Simulation summary

BaSiS3 (C2/c) | r2SCAN+rVV10 (remark: without LO-TO splitting) | highest-frequency Γ mode without LO–TO splitting 642 cm-1
ZnFeTi(PO4)3 (R3c, No. 161) | r2SCAN+U (remark: without LO-TO splitting) | highest-frequency Γ mode without LO–TO splitting 1235 cm-1
SrCaSn (Pnma, No. 62) | r2SCAN + SOC (remark: The undoped crystal's own electrons and holes change the coefficient by 10 μV/K or more up to 10¹⁸ per cm³ at 600 K and up to 10¹⁹ at 900 K, and the second set's often at heavier doping and lower temperature too. Those values, of which some even have their sign reversed, hang on the gap, and on giving electrons and holes the same relaxation time. r2SCAN usually makes a gap too narrow. HSE06 gives these bands a gap of 0.64 eV) | intrinsic σ/τ at 300 K 3.8e-05 ×10¹⁸ per Ω m s | intrinsic σ/τ at 600 K 0.023 ×10¹⁸ per Ω m s | intrinsic σ/τ at 900 K 0.26 ×10¹⁸ per Ω m s
SiO2 (Cm) | DFT-HSE06 | ion-clamped dielectric constant 1.85 | n 1.36 | Δn 0.019 | below-gap reflectance 0.023 | electronic polarizability α_e 2.98 Å³ per formula unit [experiment: SiO2 (amorphous, fused silica glass): refractive index = 1.458 (at 589 nm); SiO2 (phase not stated): size of the birefringence = 0.009; SiO2 (α-quartz, P3121): electronic permittivity = 2.4]
V2O5 (Cmcm) | r2SCAN+rVV10 | percentage lattice strain Δa/a at 1% volume dilatation 0.01 | Δb/b (%) per 1% ΔV/V 0.90 | percent change in lattice parameter c per 1% change in volume 0.09
Sr3CuIrO6 (C2/c, No. 15) | DFT-r2SCAN | vibrational free energy at 50 K 54 meV per atom | vibrational free energy at 100 K 51 meV per atom | vibrational free energy at 200 K 40 meV per atom | vibrational free energy at 298 K 20 meV per atom | vibrational free energy at 600 K -81 meV per atom | vibrational free energy at 1000 K -271 meV per atom
La7Pd3 (P6_3mc, No. 186) | DFT-r2SCAN | superconducting transition temperature for μ* = 0.10 3.8 K | superconducting transition temperature for μ* = 0.16 2.3 K
SnSeS (P63mc), at 300 K | r2SCAN+rVV10 | percentage ratio of third-order to harmonic forces under classical thermal sampling 16 | % of heat-carrying phonon scattering from 4ph processes 5 | wave-like tunneling share of κ_L in percent 1